First-principles data

gaseous NHiPr, name: isopropylaminyl radical by B2GP-PLYP-D3(BJ)//ωB97X-D3(BJ) (remark: not checked against measurements) → vertical ionization energy 10.04 eV, adiabatic ionization energy (the cation is rearranged) 4.80 eV, vertical electron affinity 0.54 eV, anion vertical detachment energy 0.75 eV
product complex of the gas-phase silylation Mo((CH3)3CN)2(N(CH3)2)2 + SiH4 → Mo((CH3)3CN)2(N(CH3)2)(SiH3) + HN(CH3)2, singlet spin state by PW6B95-D3(BJ)//ωB97X-D3(BJ) (remark: not checked against measurements) → enthalpy at 298 K relative to the separated reactants -10.4 kJ/mol
H2O adsorbed on bare tetragonal SrTiO3(001), SrO-ended, coverage 0.83 per nm², intact by r²SCAN+rVV10 (remark: the real surface's reconstruction is left out; at best metastable, as a reacted form is lower in r2SCAN+rVV10) → adsorption energy (negative if bound) -1.13 eV
amorphous In-Ga-Zn oxide (In:Ga:Zn = 5:1:3), In atom (bonded to 6 O at 2.11 to 2.33 Å), defect-free, quenched sample 4 by r²SCAN (remark: such values missed their lab check, which had only other elements; a learned potential made the glass) → quadrupole coupling C_Q of ¹¹⁵In 222 MHz, field-gradient asymmetry η 0.60
2D GeSe (monolayer, SnS prototype), biaxially strained by -1%, initialized in a polar state and then relaxed by r²SCAN+rVV10 (remark: not checked against measurements) → lattice constant along the armchair axis 4.570 Å, lattice constant along the zigzag axis 3.735 Å, thickness between its outer atomic planes 2.58 Å, polar displacement of the metals along the armchair axis 0.547 Å, 2D stress along the armchair axis (positive if tensile) -0.40 N/m, 2D stress along the zigzag axis (positive if tensile) -0.74 N/m
gas-phase reaction Zr(CF3)(OMe)3 → Zr(OMe)3 + CF3 by PBE0-D3(BJ) (remark: not checked against measurements) → bond dissociation enthalpy at 298 K 295.2 kJ/mol, reaction entropy at 298 K and 1 bar 187 J/(mol K)
BaTiO$_3$ (perovskite), (111) film at 0% biaxial strain, space group Cm, pseudocubic axes a ≤ b ≤ c by GGA-PBEsol (remark: the same calculation in PBEsol on the r2SCAN+rVV10 structure missed its lab check; functionals give different space groups) → optical permittivity along a 6.06, optical permittivity along b 5.98, optical permittivity along c 6.00
single Sn atom on bicrystalline freestanding monolayer h-BN, 21.8° tilt boundary, 5-7 ring structure with B-B bonds by rev-vdW-DF2 on r²SCAN+rVV10 geometries (remark: the same calculation in r2SCAN+rVV10 missed its lab check) → binding energy (at its deepest site, against the free atom, positive if bound) 0.99 eV, energy relative to the free atom (at the transition state for passing through) 4.78 eV, energy relative to an adatom on the pristine sheet (at its deepest site) -0.47 eV, energy relative to an adatom on the pristine sheet (at the transition state for passing through) 5.30 eV
ordinary-density a-SiO$_2$ constructed with a bond-switching algorithm, one CO2 molecule, in the ring of 7 Si and 7 O atoms forming one cell's bottleneck, centred 2.5 Å from the nearest atom of the undisturbed network, closest approach 2.49 Å (O to O) by transition-state theory on r²SCAN+rVV10 (remark: not checked against measurements; the glass is a bond-switching model; may hold only below about 10^4 Pa; uncertain by an order of magnitude or more; a real film may be far more permeable) → log10 of the permeability in mol/(m s Pa) (that cell's, dilute gas, 25 °C) -24.7
Ru(0001)-p(2×2)-O (θ = 1/4, hcp sites), C atom (bonded to 3 H and N; C-N 1.45 Å; one of 2 alike) of intact adsorbed SiMe2(NMe2)2, coverage = 0.99/nm2 by RPBE ΔSCF on r²SCAN+rVV10 geometries (remark: not checked against measurements; the hole is probably overscreened in this small cell) → core-level C 1s binding-energy shift (relative to C bonded to 3 H and N in gaseous SiMe2(NMe2)2, after adding the adsorbate-free surface's work function) -0.24 eV
Mo(110), with half a layer of O in threefold hollows (2×1), C atom (bonded to H and 2 C; one of 3 alike) of intact adsorbed pyridine, coverage 0.89 per nm² by r²SCAN ΔSCF on r²SCAN+rVV10 geometries (remark: not checked against measurements) → core-level C 1s binding-energy shift (relative to C bonded to H and 2 C in gaseous pyridine, 1.39 and 1.39 Å from its heavy neighbours, after adding the adsorbate-free surface's work function) -0.92 eV, initial-state part of the C 1s shift (relative to C bonded to H and 2 C in gaseous pyridine, 1.39 and 1.39 Å from its heavy neighbours, after adding the adsorbate-free surface's work function) 1.72 eV, final-state (screening) part of the C 1s shift (relative to C bonded to H and 2 C in gaseous pyridine, 1.39 and 1.39 Å from its heavy neighbours, after adding the adsorbate-free surface's work function) -2.64 eV
clean (110)-oriented RuAl surface, C atom (bonded to 3 H and Si; one of 3 alike) of intact adsorbed SiMe3(NMe2), coverage = 1.00/nm2 by r²SCAN ΔSCF on r²SCAN+rVV10 geometries (remark: not checked against measurements) → initial-state part of the C 1s shift (relative to C bonded to 3 H and Si in gaseous SiMe3(NMe2), after adding the adsorbate-free surface's work function) 1.49 eV
gas-phase dissociative ionization e⁻ + AlMe2(Me-amd) → AlMe2⁺ + Me-amd + 2 e⁻, Me-amd: N,N'-dimethylacetamidinato by PBE0-D3(BJ)//ωB97X-D3(BJ) (remark: not checked against measurements) → thermochemical threshold energy at 0 K 11.15 eV
reduced-density amorphous InGaZnO$_4$ (ρ = 5.53 g cm⁻³), Ga atom (bonded to 4 O; 3.23 Å from the defect) at interstitial H (charge -1; as a hydroxyl; nearest metals In at 2.5 Å, Ga at 2.5 Å, Ga at 2.6 Å, Zn at 2.6 Å and In at 3.1 Å) by HSE06 on r²SCAN geometries (remark: such values missed their lab check; a learned potential made the glass; metals trap two of the electrons, and in HSE06 such forms are almost never as stable as charge +1; includes a lasting rearrangement of the glass) → quadrupole coupling C_Q of ⁷¹Ga 10.6 MHz
Al (Fm-3m), N-S pair (interstitial N and S off-centre on a vacant Al site), 108-site supercell by r²SCAN (remark: not checked against measurements; may include binding to the vacancy beside S) → binding energy (of the most stable configuration found, positive if they attract) 0.475 eV
gaseous Rh(OH), name: hydroxorhodium by binary-encounter-Bethe (BEB) theory on Hartree-Fock orbitals with an ωB97M-V threshold (remark: not checked against measurements; Hartree-Fock's electronic state may differ from DFT's) → peak total electron-impact ionization cross section 8.10 Å², electron energy at the peak of the ionization cross section 82 eV
electron-impact cracking of CHF$_2$Br gas to CHF$_2$⁺ + Br + 2e⁻ by CCSD(T)//ωB97X-D3(BJ) → thermochemical threshold energy at 0 K 11.60 eV
gas-phase dissociative ionization e⁻ + VMe2 → VMe + CH3⁺ + 2 e⁻ by CCSD(T)//ωB97X-D3(BJ) (remark: not checked against measurements) → thermochemical threshold energy at 0 K 12.35 eV
metathesis reaction BCl$_3$ + AlH$_3$ → BHCl$_2$ + AlH$_2$Cl in the gas phase by transition-state theory with Eckart tunneling on PW6B95-D3(BJ)//ωB97X-D3(BJ) (remark: not checked against measurements; in ωB97M-V at 300 °C it's limited by collisions, so only an upper bound; overstated, as the saddle lies below the reactants; a second search found a slower path, over a saddle) → log10 of the rate constant in cm³ molecule⁻¹ s⁻¹ (100 °C, high-pressure limit) -9.3, log10 of the rate constant in cm³ molecule⁻¹ s⁻¹ (200 °C, high-pressure limit) -9.3, log10 of the rate constant in cm³ molecule⁻¹ s⁻¹ (300 °C, high-pressure limit) -9.3, log10 of the rate constant in cm³ molecule⁻¹ s⁻¹ (400 °C, high-pressure limit) -9.2
wz-CoO(0001) with 5.7 bridging OH nm⁻², as a model of the native oxide on cobalt, inhibitor layer of acetic acid (bound by AcOH + OH* → C2H3O2* + H2O), 1.40 nm² supercell by HSE06-D3(BJ)//r²SCAN+rVV10 (remark: r2SCAN+rVV10 missed its lab check on layers' densities and losses) → saturation coverage (until sites run out or further molecules gain over 1.0 eV less than the first) 5.7 molecules per nm²
amorphous Ga$_2$O$_3$ containing an O_i defect, site relaxing to a peroxide at q = 0, d(O–Ga) = 1.93, 2.05 Å on the first O and 1.85, 2.02 Å on the second, E$_F$ = E$_{CBM}$, μ_O = ½E(O$_2$) by HISS (remark: a learned potential made the glass; not checked against measurements, and a related check on crystals missed; one site in one model) → formation energy (charge 0) 1.15 eV, formation energy (charge -2) -3.29 eV
H-covered Si(111) (one H on each first-layer Si) after incorporating 3.5 HCl units per nm² of surface, recoil ejection of SiCl3 from the surface, T = 0 K, supercell area 1.15 nm², one trajectory following a 3.779 eV outward normal recoil of the whole SiCl$_3$ species, with its Si atom 1.10 Å deeper than the topmost atom and 1 Si–Si bond to the surface by r²SCAN molecular dynamics → largest displacement in the slab (as the SiCl3 comes clear) 0.46 Å
Co(acac)2/purge/Al(C$_2$H$_5$)$_3$/purge sequence for thermal CoAl ALD on the Al/Co-terminated CoAl(110) substrate, doses: 10 Pa for 2 s then 100 Pa for 10 s, with 5 s purges, acac: acetylacetonate by a mean-field microkinetic model on r²SCAN+rVV10//rev-vdW-DF2 (worse than guessing on published processes) (remark: this model missed its lab check; the model has no sink for the precursor's carbon, so any that stays limits growth; the precursor may be bound too weakly, as this method favours another spin; the slab's lower magnetic state isn't used; the cycles deposit an excess of the co-reactant's metal, with solid Al2O3 favoured; the co-reactant alone keeps depositing its own metal) → net Al growth per cycle (300 °C) 1.7 atoms/nm², net Co growth per cycle (300 °C) 0.00 atoms/nm², net Al growth per cycle (400 °C) 13 atoms/nm², net Co growth per cycle (400 °C) 0.00 atoms/nm²
Mg$_2$Cu (Fddd), a < b < c by RPBE + Boltzmann transport (remark: the same calculation in r2SCAN missed its lab check) → phonon-limited resistivity at 673 K (along a) 13.1 μΩ cm, phonon-limited resistivity at 673 K (along b) 15.4 μΩ cm, phonon-limited resistivity at 673 K (along c) 17.7 μΩ cm, phonon-limited resistivity at 673 K (averaged over directions) 15.2 μΩ cm
Al(Me-amd)(C$_2$H$_5$)* on mixed Al/Ni-terminated NiAl(110), Me-amd: N,N'-dimethylacetamidinate by rev-vdW-DF2 (remark: this method missed its lab check) → formation energy (against Al(s), CH4(g), NH3(g) and H2(g)) 3.18 eV
an O vacancy holding two H in amorphous In-Ga-Zn oxide (In:Ga:Zn = 3:1:2) by r²SCAN (remark: a learned potential made the glass; not checked against measurements; the RPA puts such levels lower in energy) → standard deviation over sites of the transition level (+2/0) 0.21 eV, standard deviation over sites of the transition level (+2/0, after any downhill hop at each charge) 0.21 eV
rutile TiO$_2$ supercell (8 formula units) containing 1 interstitial H plus 1 Al substituting for Ti, (110) film strained to lattice-match RuO$_2$, minimum-energy configuration among those sampled, P1 space group by r²SCAN+rVV10 (remark: not checked against measurements) → strain energy relative to the stress-free cell 96.3 meV per formula unit, mean in-plane stress (positive if tensile) 5.4 GPa, strain imposed on the film's plane through the basal lattice constant (positive if tensile) -2.46 %, strain imposed on the film's plane through lattice constant c (positive if tensile) 5.56 %
isolated Co adatom on Co(0001) with 0.25 ML of Mg substituted into the surface layer by r²SCAN+rVV10 (remark: this method missed its lab check on metal adatoms; the added element's arrangement is assumed) → adsorption energy from the free atom (negative if bound) -4.259 eV
aluminium nitride (AlN), V$_\text{N}$ center, total spin moment of 1 μB in the +2 charge state and 0 μB in the +1 charge state by HISS (remark: such values missed their lab check) → relaxation energy (charge +2, from the geometry of charge +1) 1.20 eV, Huang Rhys factor (charge +2, from the geometry of charge +1) 34, effective phonon energy (charge +2, along the +2/+1 configuration coordinate) 31 meV, relaxation energy (charge +1, from the geometry of charge +2) 1.31 eV, Huang Rhys factor (charge +1, from the geometry of charge +2) 30, effective phonon energy (charge +1, along the +2/+1 configuration coordinate) 39 meV
amorphous phase of Cu$_{80}$Si$_{20}$, melt-and-quench method by GGA-PBEsol (remark: a learned potential made the glass) → density of states at the Fermi level 0.25 states/(eV atom)
breakdown of TiH(NH)F already adsorbed on N/Ti-terminated TiN(100) into TiHF* and NH* by r²SCAN+rVV10//rev-vdW-DF2 (remark: the same calculation in rev-vdW-DF2 missed its lab check; the saddle has no imaginary mode on a rigid slab) → activation barrier from the adsorbed reactant 2.71 eV
the gas-phase dissociative ionization e⁻ + WCl2(OH) → WCl(OH)⁺ + Cl + 2 e⁻ by PBE0-D3(BJ)//ωB97X-D3(BJ) (remark: not checked against measurements) → thermochemical threshold energy at 0 K 11.81 eV